Calculated properties

- Hf2WSi2 [P4/mbm], (101) facet, 13.0 Å film: r2SCAN+rVV10+SOC computed band gap 0.00 eV